* N2 Sc1 Zr1 [R$\bar{3}$m], (10$\bar{1}$0) surface, d$_{slab}$ = 9.2 Å: HISS (remark: doubtful: it includes the strain energy of another functional's geometry) surface energy 3.04 J/m2
* Cd1 Se1 Te1 Zn1 [P1], neutral zinc vacancy (site 2 of 4), vs. pure elements, 32 atoms/cell: PET-OMAD-S (machine-learned potential) formation energy 2.48 eV
* C1 Ge2 Si5 [Amm2], nitrogen incorporated on the carbon sublattice, site fraction 1/4: HSE density of states within about 0.4 eV of the Fermi level 0.102 states/eV per atom
* In8Se [I4/mmm], (110) surface, 16.0 Å film: vdW-DF3-opt2 work function 3.91 eV
* Mo2 S5 Se3 V2 [P1], scandium incorporated on the molybdenum sublattice (next to 3 S and 3 Se), site fraction 1/4: r²SCAN+D3(BJ) lattice constant a 3.277 Å, lattice constant b 5.679 Å, lattice constant c 12.76 Å, mean distance from the doped site to its 6 nearest neighbours 2.545 Å, change in volume per atom 3.697 %
* Mg2HgHf3Ti3Ag3 [Cmm2]: MACE-MPA-0 (machine-learned potential) transverse speed of sound in a polycrystal 2.045 km/s, elastic Debye temperature 252.2 K
* double perovskite Ca2FeOsO6 [P21/c], neutral Ca-on-Fe antisite, 40-atom cell: GGA-PBEsol (remark: doubtful: the moment doesn't fit the electron count, so bands are partly filled on this k-mesh) net spin moment of the cell 12.89 μB, largest spin moment on one atom 3.604 μB
* Ta4CoSi [P4/mcc], neutral Ta vacancy, 24-atom cell: GGA-PBEsol density of states within about 0.4 eV of the Fermi level 0.798 states/eV per atom
* PtGe$_{2}$ (platinum digermanide) [Fm$\bar{3}$m]: r²SCAN calculated band gap 0.00 eV; vs expt.: PtGe2 (Pnnm): band gap 0 eV (metallic, no gap)
* MgZn2Se3 [I-4m2]: HSE03 calculated band gap 2.50 eV
* SnAu, (110) film, about 15 Å thick: sX-LDA density of states within about 0.2 eV of the Fermi level 0.404 states/eV per atom
* Bi4 La5 Sb1 [Immm]: SCAN density of states within about 0.4 eV of the Fermi level 0.165 states/eV per atom
* Al1 C3 Zr4 [P6$_{3}$/mmc], neutral carbon-on-aluminum antisite, vs. pure elements, 48 atoms/cell: SevenNet-0 (machine-learned potential) formation energy 2.60 eV
* Hf3ZrBi2P2 [P3m1], Sb substituting for Bi (next to 6 Hf), 12.5% Sb: r²SCAN lattice constant a 3.840 Å, lattice constant c 13.37 Å, mean distance from the doped site to its 6 nearest neighbours 2.956 Å, change in volume per atom -0.423 %
* UPd5Al2 [I4/mmm], Sn substituting for Al, 25% Sn: TM density of states within about 0.4 eV of the Fermi level 0.689 states/eV per atom, spin polarisation near the Fermi level 63.56 %, net spin moment of the cell 4.567 μB, largest spin moment on one atom 2.232 μB
* La1 Pd2 Sb2 [P4/nmm], (1 0 0) surface, d$_{slab}$ = 9.3 Å: r²SCAN work function 4.20 eV
* Nb1 Te4 Zr1 [C2/m], nanosheet, 1-layer: MACE-MPA-0 (machine-learned potential) (remark: doubtful: it includes the strain energy of another functional's geometry) formation energy -0.65 eV/atom
* Ga1 In2 P2 Sb1 [Cm], (0 1 0) surface, d$_{slab}$ = 8.4 Å: SCAN+rVV10 electron affinity 3.86 eV
* CdSe [Fm-3m], Gd substituting for Cd, 1 in 16: BEEF-vdW (remark: doubtful: it includes the strain energy of another functional's geometry) substitution energy -3.83 eV
* As2 Cu1 Pt1 Sr1 [P4/nmm], (1 0 0) surface, d$_{slab}$ = 6.5 Å: PET-MAD-S 1.6 (machine-learned potential) surface energy 0.77 J/m2
* In1 Rh8 [I4/mmm]: GGA-PBEsol formation energy -0.02 eV/atom
* HfPd9Zn2 [P4/mmm], Cu substituting for Pd (site 3 of 4), 1 in 18: MACE-MPA-0 (machine-learned potential) substitution energy -0.08 eV
* Sc3CoAl5 [Amm2], Ni substituting for Co, 1 in 4: HSE density of states within about 0.4 eV of the Fermi level 0.334 states/eV per atom
* Hf4 Se1 [I$\bar{4}$2d]: GGA-PBEsol formation energy -0.46 eV/atom